With DFT (r2SCAN), we obtain for an O atom (bonded to 1 In, 1 Ga and 2 Zn; 3.36 Å from the defect) at an O vacancy (charge +2; the missing O was bonded to 2 In and 1 Zn; nearest metals Zn at 2.0 Å, In at 2.5 Å, In at 2.6 Å, Zn at 2.8 Å and Zn at 3.0 Å) in a-InGaZnO4 (cooling rate 270 K/ps) (remark: not checked against measurements; a learned potential made the glass; includes a lasting rearrangement of the glass; without the cell's charged background, about 0.2 eV higher per unit of positive charge; with the core hole its sign may differ) a ΔEB(O 1s, initial state) with respect to the pristine-film O average of 0.05 eV and an O 1s binding energy shift without final-state effects, relative to the same atom in the absence of the defect of 0.12 eV.